{"compound": "Pt(111) in contact with tetragonal zirconia-structured ZrO₂(001)", "method": "r²SCAN+rVV10 with HSE06 band edges", "electron barrier [eV]": 2.01}
{"compound": "R-3 ZnTiO3(0001) on Fd-3m Si(111)", "method": "r²SCAN+rVV10", "shortest distance across [Å]": 1.73}
{"compound": "I4₁/a NbO₂(101) with a P6₃mc CuI(11-20) overlayer", "method": "r²SCAN+rVV10 with HSE06 band edges", "valence offset (film less substrate) [eV]": -0.764, "conduction offset (film less substrate) [eV]": 0.313}
{"compound": "Ba₂Ga₃Ge", "space_group": "P-6m2", "method": "DFT-r2SCAN", "strain at the best match to GaN(0001) that keeps its symmetry [%]": 15.9, "smallest cell that fits GaN(0001) within 2% [Å²]": 114}
{"compound": "Cmce Ba₅Sb₄(100)/Pm-3m SrTiO₃(100) interface", "method": "r²SCAN+rVV10", "work of separation [J/m²]": 1.30, "shortest distance across [Å]": 2.54, "interface dipole [eV]": 0.544}
{"compound": "Fm-3m BaO(100)/P4/mmm K₂PdCl₄(111) interface", "method": "r²SCAN+rVV10", "work of separation [J/m²]": 0.244, "shortest distance across [Å]": 3.10, "interface dipole [eV]": -1.28}
{"compound": "P2₁/m HfSe₃(001) with an I4/mmm Ca₄P₂O(001) overlayer", "method": "r²SCAN+rVV10 with HSE06 band edges", "valence offset (film less substrate) [eV]": 0.122, "conduction offset (film less substrate) [eV]": 1.33}
{"compound": "R-3 NaBiO₃(0001) with a P6₃/mmc MoS₂(0001) overlayer", "method": "r²SCAN+rVV10 with HSE06 band edges", "valence offset (film less substrate) [eV]": 1.61, "conduction offset (film less substrate) [eV]": 0.425}